crystal & space group & functional & volume per atom [Å³ per atom] \\
\hline
GeS4 & P21 & r2SCAN+rVV10 & 26 \\